YAlN2 [R-3m] by DFT (LDA) -> average electron effective mass 0.30 m₀
N4 O1 S1 Ti4 [Cm] by DFT-PBE -> average electron effective mass 1.01 m₀
low quartz (silicon dioxide), -2.4% biaxial strain in the (0001) plane by DFT-r2SCAN -> average electron effective mass 0.49 m₀ [experiment: SiO2 (amorphous): electron mass = 0.5 m_e (film, tunnelling effective mass, thermally grown thin oxide, Fowler-Nordheim tunnelling)]
SiP, sheet, -1% biaxial strain in its plane by DFT-r2SCAN (remark: doubtful) -> average electron effective mass 0.66 m₀
Mg1 O3 Zn2 [P3m1], +2.4% biaxial strain in the (0001) plane by GLLB-SC -> average electron effective mass 0.33 m₀
As1 In6 P5 [Pm] by DFT-PBEsol -> average electron effective mass 0.03 m₀
F6 Sc1 Y1 [P-3m1] by mBJ -> average electron effective mass 2.23 m₀
Cd1 Pb1 Se2 [R-3m] by DFT-PBEsol (remark: doubtful: the gap is so narrow that the bands may be inverted) -> average electron effective mass 0.19 m₀
O6 Si2 Sn1 [C2], +2.4% biaxial strain in the (100) plane by revPBE+D3(BJ) -> average electron effective mass 0.59 m₀
ordered W0.5Mo0.5S2 [P-6m2], -1.5% biaxial strain in the (0001) plane by optB88-vdW -> average electron effective mass 0.51 m₀
BiBr3 [P6322], -1.5% biaxial strain in the (0001) plane by DFT (LDA) (remark: doubtful) -> average electron effective mass 0.55 m₀
Ge3Si3N8 [Cc], +2% biaxial strain in the (001) plane by DFT-PBEsol -> average electron effective mass 0.36 m₀
Ca2 I1 P1 [R-3m], +2.4% uniaxial strain along [11-20], other dimensions held by GLLB-SC (remark: doubtful) -> average electron effective mass 0.50 m₀
Sn4S2TeSe [Pm], +1.2% biaxial strain in the (001) plane by DFT (LDA) (remark: doubtful: the k-points may have missed a band edge, or a crossing of bands) -> average electron effective mass 0.37 m₀
N2 O1 Si1 Ti1 [Cm] by mBJ -> average electron effective mass 2.35 m₀
Hf2 N2 O1 [I4/mmm] by optB86b-vdW (remark: doubtful) -> average electron effective mass 0.33 m₀
In1 N5 Sc3 Y1 [R3m] by WC -> average electron effective mass 0.36 m₀
Na4SSe [P4/mmm], +2% biaxial strain in the (001) plane by DFT-PBEsol -> average electron effective mass 0.25 m₀
ordered Sn0.5Ge0.5Se1.25S0.75, sheet, -2.4% biaxial strain in its plane by DFT-PBE (remark: doubtful: the gap is so narrow that the bands may be inverted) -> average electron effective mass 0.38 m₀
Al6 As6 Ga1 Sb1 [Cm] by DFT-PBEsol (remark: doubtful) -> average electron effective mass 0.31 m₀
Mg2GeSiO6 [Cc] by PBE+D3(BJ) -> average electron effective mass 0.43 m₀
ordered Mg0.25Zn0.75O [P3m1] by GLLB-SC -> average electron effective mass 0.30 m₀
Al1 N5 Y4 [R-3m] by DFT-PBE -> average electron effective mass 0.23 m₀
Mg1 O7 Si2 Sn1 [C2] by DFT-PBEsol -> average electron effective mass 0.44 m₀
triclinic CaGe2O5, +3% uniaxial strain along [010], other dimensions held by DFT-r2SCAN -> average electron effective mass 0.34 m₀
Ba2PbSnO6 [I4/m], at 6 GPa by DFT-PBE -> average electron effective mass 0.33 m₀
ordered W0.5Mo0.5O3 [Cmm2] by DFT-PBEsol (remark: doubtful) -> average electron effective mass 0.39 m₀
AlBN2 [Amm2] by optB88-vdW (remark: doubtful) -> average electron effective mass 0.51 m₀
orthorhombic lanthanum dititanate [Cmc2_1] by DFT-PBE -> average electron effective mass 1.50 m₀
ordered Zr0.5Ti0.5Cl4 [P2] by GLLB-SC (remark: doubtful) -> average electron effective mass 6.94 m₀
Si2N2O [Cmc21], -1.2% uniaxial strain along [100] by GLLB-SC -> average electron effective mass 0.48 m₀
F4 Pd1 Sr1 [I4/mcm], on the lattice of BaPdF4 by DFT-PBEsol -> average electron effective mass 1.91 m₀